First-principles data

## Ba2CuF6 (I4/mmm)
SevenNet-0 (machine-learned potential) results
formation energy: -3.08 eV/atom

## trigonal VZrTiS6 (P3m1)
rev-vdW-DF2 results
formation energy: -1.35 eV/atom

## Rb2GeBr3Cl2I (Cm), Cm order with 50% unlike pairs
r2SCAN results
remark: doubtful: it includes the strain energy of another functional's geometry
formation energy: -1.38 eV/atom

## Cd2SnSiAs2Sb2 (P1)
HSE06 results
remark: doubtful: it includes the strain energy of another functional's geometry
formation energy: -0.11 eV/atom

## trigonal Pt2Co5Mn3 (P3m1)
PBEsol results
remark: doubtful: the run may have ended in a false, metastable or unconverged electronic or spin state
formation energy: 0.10 eV/atom

## trigonal Mo2TaSe4Te2 (P3m1)
vdW-DF results
remark: doubtful: it includes the strain energy of another functional's geometry
formation energy: -0.39 eV/atom

## orthorhombic Co3Fe2Mn3 (Pmm2)
SOGGA results
remark: doubtful: it includes the strain energy of another functional's geometry
formation energy: -0.03 eV/atom

## NiAuCu3In (P-6m2)
TM results
formation energy: 0.03 eV/atom

## Sr4AuZn3 (Pmm2)
vdW-DF-C09 results
formation energy: -0.32 eV/atom

## Ta2NbW5 (Cmmm)
r2SCAN results
formation energy: -0.08 eV/atom

## trigonal Hg4BeMgSe6 (P3m1)
LDA results
remark: doubtful: it includes the strain energy of another functional's geometry
formation energy: -0.41 eV/atom

## Ba4ZnO5 (I4)
MACE-MPA-0 (machine-learned potential) results
formation energy: -2.26 eV/atom

## orthorhombic Al3TiZr4 (Fmmm)
optB88-vdW results
remark: doubtful: it includes the strain energy of another functional's geometry
formation energy: -0.33 eV/atom

## tetragonal BiAuOSe (P4/nmm)
HSE06 results
formation energy: -0.51 eV/atom

## trigonal Sn2TeO6 (P-31m)
rev-vdW-DF2 results
formation energy: -1.34 eV/atom

## orthorhombic Ba3SiBr2 (Immm)
PET-MAD-S 1.6 (machine-learned potential) results
formation energy: -1.62 eV/atom